{"formula": "Σ77 (8-23)[11-2] symmetric tilt grain boundary in fcc Cu", "xc": "DFT (PBEsol)", "remark": "not checked against measurements", "interfacial work of separation [J m⁻²]": 3.11}
{"formula": "bcc molybdenum (110) junction containing 12.5 carbon atoms per square nanometre at the interface", "case": "written bottom/top, parallel close-packed rows", "xc": "r2SCAN meta-GGA", "remark": "this method missed its lab check; an idealized interface; the parted faces rebuild; a lower structure may exist", "work of separation for the easiest cleavage plane [J m⁻²]": 4.93}
{"formula": "Σ13 (320) symmetric tilt boundary about [001] in RuAl with the CsCl structure", "xc": "r2SCAN meta-GGA", "remark": "not checked against measurements; may depend on the cell's size", "interfacial work of separation [J m⁻²]": 3.46}
{"formula": "the C40 TaSi2(0001) / 6.7 F atoms per nm² / C40 TaSi2(0001) junction", "case": "listed from the bottom up, close-packed rows parallel", "xc": "DFT (PBEsol)", "remark": "the same calculation in r2SCAN missed its lab check; an idealized interface; the parted faces rebuild", "work of separation for the easiest cleavage plane [J m⁻²]": 1.68}
{"formula": "β-Sn (102)[010] symmetric tilt grain boundary", "xc": "r2SCAN meta-GGA", "remark": "not checked against measurements; r2SCAN puts another bulk phase lower; a lower structure may exist; may depend on the cell's size", "interfacial work of separation [J m⁻²]": 0.69}
{"formula": "CSL Σ3 asymmetric tilt grain boundary (110)/(114), common axis [1-10], in fcc gold", "xc": "RPBE", "remark": "not checked against measurements", "interfacial work of separation [J m⁻²]": 1.09}
{"formula": "the (11-21)[1-100] symmetric tilt grain boundary in AlB2-type TiB2", "xc": "RPBE", "remark": "not checked against measurements", "interfacial work of separation [J m⁻²]": 4.76}
{"formula": "Σ9 (221)[1-10] symmetric tilt grain boundary in CsCl-type IrAl", "xc": "RPBE", "remark": "not checked against measurements", "interfacial work of separation [J m⁻²]": 2.76}
{"formula": "C54 TiSi2(001) / 7.7 C atoms per nm² / bcc Mo(110) junction", "case": "stack given bottom-up, 4 surface cells matched to 11, strains of up to 2%, close-packed rows twisted 13° from one crystal to the next, shortest axis a, longest axis c", "xc": "RPBE", "remark": "the same calculation in r2SCAN missed its lab check; an idealized interface; the parted faces rebuild; a lower structure may exist", "work of separation for the easiest cleavage plane [J m⁻²]": 2.59}
{"formula": "(10-15) twin in WC-type TaN", "xc": "RPBE", "remark": "not checked against measurements", "interfacial work of separation [J m⁻²]": 3.67}
{"formula": "Σ55 (9-52)[11-2] symmetric tilt grain boundary in bcc Nb", "xc": "r2SCAN meta-GGA", "remark": "not checked against measurements", "interfacial work of separation [J m⁻²]": 3.63}
{"formula": "Σ37 (743)[-111] symmetric tilt grain boundary in bcc W", "xc": "DFT (PBEsol)", "remark": "not checked against measurements; may depend on the cell's size", "interfacial work of separation [J m⁻²]": 5.76}
{"formula": "Σ3 [1-10] (44-5)/(-2-27) asymmetric tilt boundary in CsCl-type RhAl", "xc": "RPBE", "remark": "not checked against measurements", "interfacial work of separation [J m⁻²]": 3.16}
{"formula": "7 C atoms per nm² between two hcp Ru(0001) crystals", "case": "written bottom/top, parallel close-packed rows", "xc": "r2SCAN meta-GGA", "remark": "this method missed its lab check; an idealized interface", "work of separation for the easiest cleavage plane [J m⁻²]": 4.66}
{"formula": "fcc Rh(111) junction with an F areal density of 7.1 × 10¹⁸ m⁻² between the two Rh leads", "case": "sequence from the lowest layer up, close-packed rows parallel, top and bottom leads aligned", "xc": "RPBE", "remark": "the same calculation in r2SCAN missed its lab check; an idealized interface", "work of separation for the easiest cleavage plane [J m⁻²]": 1.40}
{"formula": "bcc Ta Σ19[1-10](331) STGB", "xc": "RPBE", "remark": "not checked against measurements; may depend on the cell's size", "interfacial work of separation [J m⁻²]": 3.64}